compound	space group	system	functional	remark	result	experimental value
antimony(III) bromide (SbBr3)	C2/m	-	PBE+D3(BJ)	-	theoretical bandgap 2.18 eV	-
MnNbC2(10-10) slab	P6_3/mmc	4.9 Å thick	DFT-PBEsol	doubtful	work function Φ 4.66 eV	-
trigonal elemental selenium	P3_221	neutral hydrogen in an interstitial position (H(i)), 27-atom supercell, elemental reference states	PBE+D4	doubtful: it includes the strain energy of another functional's geometry	E_f 1.08 eV	-
copper diselenide (CuSe2)	Pa-3	(1 1 0) slab, 6.6 Å thick	DFT-PBE	-	work function Φ 5.08 eV	-
YTaC2	R-3m	carbon-site nitrogen (N(C)), site fraction 1/14	DFT-PBE	-	lattice parameter a 3.299 Å; cell parameter along the c axis 16.73 Å; average distance from the dopant site to its 6 nearest neighbors 2.373 Å; relative variation of the volume per atom -0.411 %	-
NbSi4C5	Cm	carbon-site phosphorus (P(C)) (next to 4 Si), site fraction 1/25	DFT (r2SCAN)	-	N(E) within ~0.4 eV of EF 0.213 states/eV per atom	-
zinc-blende GaSb	F-43m	(110) surface, 6.5 Å film	DFT-PBE	doubtful: it includes the strain energy of another functional's geometry	E_surf 0.49 J/m^2	-
Ga3Al2As5	R3m	(11-20) surface, 8.1 Å film	PBE+D3(BJ)	-	theoretical direct band gap 1.537 eV	Al0.40Ga0.60As (alloy, F-43m): band gap 1.92 eV (film, 296 K, band-edge photoluminescence peak energy, composition by AES)
RbAu4In6	P-6m2	-	DFT-PBEsol	doubtful	N(E) within ~0.4 eV of EF 0.312 states/eV per atom	-
GeSi5	Imm2	(100) surface, 7.8 Å film, hydrogen-capped	DFT-PBE	-	conduction band minimum below the vacuum level 3.52 eV	-
Ru4Cu3Al3(1 0 0) slab	C2/m	7.3 Å thick	DFT-PBEsol	doubtful: the cells may differ in a second way, such as a distortion that only some of them made, so their differences needn't come from the stated change	N(E) within ~0.2 eV of EF 0.853 states/eV per atom	-
Zn3SeTe2	I-4m2	neutral selenium vacancy (V(Se)), periodic cell with 30 atoms	HSE06@PBE	-	theoretical largest energy gap near the Fermi level 2.282 eV; theoretical energy of the lowest unoccupied state relative to the highest occupied state 2.282 eV	-
α-diarsenic tritelluride(1 0 0) slab	C2/m	13.9 Å thick	DFT-PBE	-	average nearest-neighbor distance 2.739 Å; slab thickness between the outermost nuclei 13.62 Å; minimum distance between any two atoms 2.658 Å	-
CoCrCl6	-	sheet	DFT (LDA)	-	conduction band minimum below the vacuum level 5.58 eV	-
WMoSe4	Pmmn	sheet, 5 layers	PBE+D3(BJ)	-	cleaving energy 0.60 J/m^2	-
Cd2TeSe	P-4m2	-	HSEsol	-	theoretical bandgap 1.15 eV	-
galena (lead monosulfide)	-	neutral lead vacancy (V(Pb)), 32-atom host supercell, Pb-rich regime	PET-MAD-S 1.6 (machine-learned potential)	-	E_f 2.12 eV	-
austenite (elemental iron)	-	(0 0 1) slab, 3.5 Å thick	revPBE	not the ground state	work function Φ 4.53 eV	Fe (γ, Fm-3m): work function 4.31 eV (thermionic)
Mg3ZnTe2Se2	Cmmm	-	DFT (r2SCAN)	-	lattice parameter a 8.014 Å; cell parameter along the c axis 3.980 Å; ρ 4.957 g/cm3; average nearest-neighbor distance 2.755 Å; mean bond length at the Te site for 6-fold coordination 2.850 Å; mean bond length at the Se site for 6-fold coordination 2.851 Å	-
gold sesquioxide (Au2O3)	Fdd2	(0 1 0) slab, 13.0 Å thick	PW91	-	E_surf 1.23 J/m^2	-
LiSbTe2(11-20) slab	R-3m	8.5 Å thick	DFT-PBEsol	-	theoretical direct band gap 0.955 eV	-
rock-salt NaCl	Fm-3m	neutral O interstitial, 32-atom cell, Cl-rich	DFT (LDA)	doubtful: it includes the strain energy of another functional's geometry	E_f 0.60 eV	-
ZrTiSi2	Pmn21	(100) surface, 7.4 Å film	DFT (LDA)	-	theoretical bandgap 0.00 eV	-
TiTaC	Imma	-	DFT-PBE	-	N(E) within ~0.4 eV of EF 0.615 states/eV per atom	-